First-principles data

| compound | space group | measured | functional | result |
|---|---|---|---|---|
| Li2PbGeO4 | I-42m | - | r2SCAN | ρ 6.14 g cm⁻³; signed distance to the hull of all other phases (positive above) 35 meV/atom; cohesive energy 4.53 eV per atom |
| orthorhombic Tl2MnTe2 | #72 | - | r2SCAN+rVV10 | ρ 7.19 g cm⁻³; cohesive energy 3.06 eV per atom |
| orthorhombic iron(II,III) oxide | #74 | Fe3O4 (magnetite, Fd-3m): density = 5.17 g/cm³ | r2SCAN+U+rVV10 | ρ 5.15 g cm⁻³; signed distance to the hull of all other phases (positive above) -19 meV/atom |
| cubic Y4Ir7Si6 | #229 | - | PBE | ρ 10.91 g cm⁻³; cohesive energy 6.63 eV per atom; DOS at the Fermi level 0.43 per eV per atom |
| tetragonal LiFe2F6 | #102 | - | r2SCAN+U | ρ 3.82 g cm⁻³; signed distance to the hull of all other phases (positive above) -12 meV/atom |
| triclinic H4SeO3Cl2 | #1 | - | r2SCAN+D4 | ρ 2.03 g cm⁻³; signed distance to the hull of all other phases (positive above) 33 meV/atom |
| monoclinic lithium cobalt arsenate | #7 | - | PBE | ρ 3.64 g cm⁻³; cohesive energy 4.48 eV per atom |
| orthorhombic yttrium oxybromide | #59 | - | rev-vdW-DF2 | ρ 4.30 g cm⁻³; signed distance to the hull of all other phases (positive above) 71 meV/atom |